- missing O atom with 2 F atoms added, near the boundary of amorphous HfO$_{2}$ on amorphous SiO$_{2}$, 1.2 Å into the a-HfO$_{2}$ from interface 1: HISS (remark: one site in one model; shallow levels aren't counted; includes a wider rearrangement of the stack) stable charge across the gap of amorphous HfO2 0.00 e
- gas-phase electron-impact dissociative ionization e + PbOCl → PbO⁺ + Cl + 2e: r2SCAN-D4//ωB97X-D3(BJ) (remark: not checked against measurements) thermochemical threshold energy at 0 K 11.21 eV
- homogeneous gas reaction RuOF$_{4}$ + H$_{2}$O → Ru(OH)$_{2}$F$_{4}$ (addition route): ωB97X-D3(BJ) Hirshfeld charge on the Ru in the first reactant 1.00 e, H-O distance (reacting bond in the second reactant) 0.96 Å, H-O Mayer bond order (reacting bond in the second reactant) 1.00
- CF$_{2}$O/Mo(110): r2SCAN+rVV10//rev-vdW-DF2 (remark: the same calculation in rev-vdW-DF2 missed its lab check on binding energies; some starts fell apart, so it may be short-lived) harmonic free energy of adsorption at 10 Pa (200 °C) -0.46 eV, harmonic free energy of adsorption at 10 Pa (300 °C) -0.20 eV, harmonic free energy of adsorption at 10 Pa (400 °C) 0.05 eV